Simulation summary

lutetium niobate (space group Pban, No. 50) by GGA-PBEsol → enthalpy of formation -3.19 eV atom⁻¹
Sn₅Se₃Te₂ (space group Immm, No. 71) by r²SCAN → enthalpy of formation -0.33 eV atom⁻¹
BiSbAlS₄Br (space group Cm, No. 8) by r2SCAN+D3(BJ) → enthalpy of formation -0.81 eV atom⁻¹
Be₂Au (space group Fd-3m, No. 227) by SCAN → enthalpy of formation -0.26 eV atom⁻¹
PbAlBHfSe₆ (space group R3, No. 146) by GGA-PBEsol → enthalpy of formation -0.58 eV atom⁻¹
Ag₃CuNi₂Sn₂ (space group Amm2, No. 38) by rev-vdW-DF2 (remark: doubtful: it includes the strain energy of another functional's geometry) → enthalpy of formation 0.04 eV atom⁻¹
Fr₆S₂IBr (space group P-6m2, No. 187) by HSE → enthalpy of formation -1.20 eV atom⁻¹
Ca₄SnPbTe₆ (space group C2/m, No. 12) by GGA-PBEsol → enthalpy of formation -1.20 eV atom⁻¹
BaHfN₂O₈ (space group C2/m, No. 12) by WC (remark: doubtful: it includes the strain energy of another functional's geometry) → enthalpy of formation -1.38 eV atom⁻¹
NaRa₂O₆Br (space group Fm-3m, No. 225) by GGA-PBEsol → enthalpy of formation -1.45 eV atom⁻¹
SrLa (space group P-3m1) by WC (remark: doubtful: it includes the strain energy of another functional's geometry) → enthalpy of formation 0.11 eV atom⁻¹
Nb3Co2In3 (space group P-62m) by r²SCAN → enthalpy of formation -0.08 eV atom⁻¹
Zr3Zn (space group Pm-3m) by SG4 → enthalpy of formation -0.15 eV atom⁻¹
K2PtS2 (space group Cmc21) by r2SCAN+D3(BJ)-ATM → enthalpy of formation -1.17 eV atom⁻¹
Pd₂InF₈ (space group C2/m, No. 12) by GGA-PBEsol → enthalpy of formation -1.61 eV atom⁻¹
Ti₂AlN (space group R3m, No. 160) by HSE (remark: doubtful: it includes the strain energy of another functional's geometry) → enthalpy of formation -1.24 eV atom⁻¹
KBiO₂ (space group C2/c, No. 15) by MACE-MPA-0 (machine-learned potential) → enthalpy of formation -1.53 eV atom⁻¹
CuAgCdSnS₄ (space group I-4, No. 82) by GGA-PBEsol → enthalpy of formation -0.41 eV atom⁻¹
ScPdP (space group F-43m, No. 216) by GGA-PBEsol → enthalpy of formation -1.08 eV atom⁻¹
Cs₂Pb₂O₃ (space group R-3m, No. 166) by GAM → enthalpy of formation -1.10 eV atom⁻¹
MnFe₅Al₃ (space group Fmm2, No. 42) by PET-OMat-S (machine-learned potential) → enthalpy of formation -0.20 eV atom⁻¹
CaB₂SiO₆ (space group R-3, No. 148) by rSCAN (remark: doubtful: it includes the strain energy of another functional's geometry) → enthalpy of formation -2.95 eV atom⁻¹
Ti₂InN MAX phase by r²SCAN → enthalpy of formation -1.22 eV atom⁻¹
CsKZrF6 (space group P312) by r²SCAN → enthalpy of formation -3.65 eV atom⁻¹
CsNaCdS₂ (space group I-4m2, No. 119) by SCAN+rVV10 → enthalpy of formation -1.19 eV atom⁻¹
Ba₂MgPd (space group R3m, No. 160) by MACE-MPA-0 (machine-learned potential) → enthalpy of formation -0.36 eV atom⁻¹
LiBaSrCuO₄ (space group Pmmm, No. 47) by SevenNet-l3i5 (machine-learned potential) → enthalpy of formation -1.87 eV atom⁻¹
Pb₄CGe₃ (space group P3m1, No. 156) by HSE → enthalpy of formation 0.63 eV atom⁻¹
NbAgNi₄ (space group F-43m, No. 216) by LDA → enthalpy of formation -0.20 eV atom⁻¹
TaAu6Al (space group P4/mmm) by r²SCAN → enthalpy of formation -0.01 eV atom⁻¹
Zn2Al2Se5 (space group P-3m1) by r²SCAN (remark: doubtful: it includes the strain energy of another functional's geometry) → enthalpy of formation -0.81 eV atom⁻¹
LaNiSb (space group P6₃/mmc, No. 194) by PET-OMat-S (machine-learned potential) → enthalpy of formation -0.88 eV atom⁻¹